Calculated properties

Calculations on Mo2Se6Ti in P3m1, No. 156 with r2SCAN+D3(BJ) yield a heat of formation of -0.9 eV per atom.
With SevenNet-0 (machine-learned potential), we obtain for HfO6SiZn2 in R3, No. 146 a heat of formation of -2.3 eV per atom.
Calculations on PbReF6 in R-3m with DFT-PBEsol yield a heat of formation of -2.1 eV per atom.
With DFT-r2SCAN, we obtain for HfSi4WZr2 in Pmm2, No. 25 a heat of formation of -0.3 eV per atom.
Calculations on Cd5HgS2Te4 in P3m1, No. 156 with DFT-HSE06 yield a heat of formation of -0.5 eV per atom.
With DFT-PBEsol, we obtain for SrRu2Ge2 in I4/mmm a heat of formation of -0.5 eV per atom.
Calculations on CuSe3ThTl in Cmcm, No. 63 with DFT-r2SCAN yield a heat of formation of -1.2 eV per atom.
With DFT-HSE06, we obtain for Y5P4Sb in R-3m (remark: doubtful: it includes the strain energy of another functional's geometry) a heat of formation of -1.7 eV per atom.
Calculations on CrFe2Ru in P4mm, No. 99 with DFT-PBEsol (remark: not the ground state) yield a heat of formation of 0.1 eV per atom.
Calculations on CsYCdSe3 in Cmcm with DFT-r2SCAN yield a heat of formation of -1.6 eV per atom.
With DFT-PBEsol, we obtain for CoNiCu4Al4 in Cm a heat of formation of -0.2 eV per atom.
Calculations on HfPtS6Sn in P3m1, No. 156 with r2SCAN+D3(BJ) yield a heat of formation of -1.0 eV per atom.